Calculated properties

At the DFT (PBEsol) level, F on P's site in zinc-blende BP (space group F-43m) (neutral, F relaxed off the site) (remark: from a small supercell, whose images affect the defect strongly) shows a distance from F to B (the nearest B among the neighbors of F and of its starting site) of 1.46 Å, a stretching force constant between F and B (the nearest B among the neighbors of F and of its starting site) of 12.5 eV/Å², a distance from F to B (the 2nd to 4th nearest B among the neighbors of F and of its starting site) of 2.41 Å and a stretching force constant between F and B (the 2nd to 4th nearest B among the neighbors of F and of its starting site) of -0.2 eV/Å².